Calculated properties

crystal  symmetry  system  functional  remark  result
Y6CoCu5  Immm  -  PBEsol  -  density of states N(E) averaged over approximately EF ± 0.4 eV 0.713 states/eV per atom; isotropic shear modulus μ (Hill approximation) 37.25 GPa; Young's modulus (Voigt–Reuss–Hill average) 96.95 GPa; νH 0.301; longitudinal sound speed in the polycrystalline material 4.522 km s⁻¹; polycrystalline transverse sound velocity 2.412 km s⁻¹
BiCu6O8  Fm-3m, cubic  neutral Bi self-interstitial, cell size N_atoms = 30  BLYP  -  density of states N(E) averaged over approximately EF ± 0.4 eV 0.679 states/eV per atom
SnIr2La5  Fmmm, orthorhombic  Sn-site Bi, 1 out of 4  AM05  -  density of states N(E) averaged over approximately EF ± 0.4 eV 0.982 states/eV per atom
Pd7Au  Fm-3m  Co substituting for Pd (next to 2 Au and 10 Pd), 3.57% Co  r2SCAN  -  density of states N(E) averaged over approximately EF ± 0.4 eV 1.194 states/eV per atom; spin polarization near the Fermi level -32.53 %; total spin magnetic moment of the cell 12.11 μB; maximum spin magnetic moment on a single atom 2.398 μB
TaWSe3Te  Imm2  neutral W vacancy, 24-atom cell  LDA  -  density of states N(E) averaged over approximately EF ± 0.4 eV 0.520 states/eV per atom
Pb4Au2Sr3  C2/m, monoclinic  -  optB88-vdW  doubtful: this method may have relaxed the cell to another structure than the given one  density of states N(E) averaged over approximately EF ± 0.4 eV 0.450 states/eV per atom
AlY6Te2  P-62m, hexagonal  neutral Y self-interstitial, cell size N_atoms = 27  vdW-DF3-opt1  -  density of states N(E) averaged over approximately EF ± 0.4 eV 1.109 states/eV per atom
Ba3Pt7Sn2  C2/m  neutral Sn vacancy, 36-atom cell  HSE06  -  density of states N(E) averaged over approximately EF ± 0.4 eV 0.332 states/eV per atom
rock-salt InP  Fm-3m  Te substituting for In, 1 in 27  BLYP  doubtful  density of states N(E) averaged over approximately EF ± 0.4 eV 0.417 states/eV per atom
In4N2PAs  P3m1, trigonal  P-site Te, 1 out of 4  r²SCAN+SOC  -  density of states N(E) averaged over approximately EF ± 0.4 eV 0.087 states/eV per atom
Ta2WSn  Ama2  -  r2SCAN  -  density of states N(E) averaged over approximately EF ± 0.4 eV 0.448 states/eV per atom; mixing enthalpy with respect to Pm-3n W3Sn and Pm-3n Ta3Sn -83.24 meV per atom
Ga6N2PAs3  P1, triclinic  -  r2SCAN  -  density of states N(E) averaged over approximately EF ± 0.4 eV 0.052 states/eV per atom
Au2Pd9Mn  P4/mmm, tetragonal  Au-site Pt, 1 out of 8  r²SCAN+rVV10  -  density of states N(E) averaged over approximately EF ± 0.4 eV 0.994 states/eV per atom; spin polarization near the Fermi level -14.43 %; total spin magnetic moment of the cell 26.2 μB; maximum spin magnetic moment on a single atom 4.264 μB
CaCu2In  Pmma  -  r2SCAN  -  density of states N(E) averaged over approximately EF ± 0.4 eV 0.371 states/eV per atom
cubic perovskite MoBaO3  Pm-3m, cubic  Ba-site Nb, 1 out of 8  r2SCAN  doubtful: the cell's symmetry or starting geometry may have kept it from a lower structure  density of states N(E) averaged over approximately EF ± 0.4 eV 0.462 states/eV per atom
PtCo2  I4/mmm, tetragonal  neutral C at an interstitial site, cell size N_atoms = 27  LDA  -  density of states N(E) averaged over approximately EF ± 0.4 eV 1.128 states/eV per atom; spin polarization near the Fermi level -37.66 %; total spin magnetic moment of the cell 30.13 μB; maximum spin magnetic moment on a single atom 1.705 μB
AuPtTi6  Pm-3, cubic  neutral vacant Au site, cell size N_atoms = 32  HISS  -  density of states N(E) averaged over approximately EF ± 0.4 eV 0.625 states/eV per atom
SrPd2Zn  C2/m  neutral Zn-on-Pd antisite, 36-atom cell  r²SCAN+SOC  -  density of states N(E) averaged over approximately EF ± 0.4 eV 0.338 states/eV per atom
Pt3ZrTeSe7  P3m1  neutral Zr interstitial, 36-atom cell  GFN1-xTB (tight binding)  -  density of states N(E) averaged over approximately EF ± 0.4 eV 0.842 states/eV per atom
Al5Fe  I4/mcm, tetragonal  Al-site Hg (2-fold site), 1 out of 40  HSE06  -  density of states N(E) averaged over approximately EF ± 0.4 eV 0.377 states/eV per atom
Si5C  P-3m1  B substituting for C, 1 in 6  HSEsol  -  density of states N(E) averaged over approximately EF ± 0.4 eV 0.071 states/eV per atom
CaLaPd5As2  P4/mmm  neutral Ca vacancy, 36-atom cell  r²SCAN+SOC  -  density of states N(E) averaged over approximately EF ± 0.4 eV 0.414 states/eV per atom
Fe2CrCSn  P4/mmm  Mn substituting for Cr, 16.7% Mn  LDA  -  density of states N(E) averaged over approximately EF ± 0.4 eV 0.986 states/eV per atom; spin polarization near the Fermi level -21.86 %; total spin magnetic moment of the cell 15.58 μB; maximum spin magnetic moment on a single atom 1.494 μB
CaSr4B3PN5  Pm, monoclinic  long dopant–dopant distance  LDA  -  density of states N(E) averaged over approximately EF ± 0.4 eV 0.081 states/eV per atom